Calculated properties

In4AsP3 [P-43m], interstitial Ta, an ordered alloy
functional: r2SCAN+rVV10
Bader charge of the Ta atom (defect charge +5): 1.59 e
Bader charge of the Ta atom (defect charge +4): 1.46 e
Bader charge of the Ta atom (defect charge +3): 1.32 e
Bader charge of the Ta atom (defect charge +2): 1.24 e

3R-InSe, Ta_i center
functional: r2SCAN+rVV10
remark: this charge state isn't settled
Bader charge of the Ta atom (defect charge 0): 1.25 e

4H-SiC [P63mc], Ta on C's site, on the 2a site with 4 Si neighbours at a mean 1.89 Å
functional: r2SCAN
Bader charge of the Ta atom (defect charge +2): 0.80 e
Bader charge of the Ta atom (defect charge +1): -0.06 e
Bader charge of the Ta atom (defect charge -1): 0.49 e

cubic CaF2 [No. 225], Ta_i center
functional: r2SCAN
remark: this charge state isn't settled
Bader charge of the Ta atom (defect charge +5): 3.27 e
Bader charge of the Ta atom (defect charge +4): 2.77 e
Bader charge of the Ta atom (defect charge +3): 2.23 e
Bader charge of the Ta atom (defect charge +2): 1.72 e
Bader charge of the Ta atom (defect charge +1): 1.26 e
Bader charge of the Ta atom (defect charge 0): 0.51 e

alpha-Ga2O3 [No. 167], Ta_Ga center
functional: r2SCAN
Bader charge of the Ta atom (defect charge +2): 3.04 e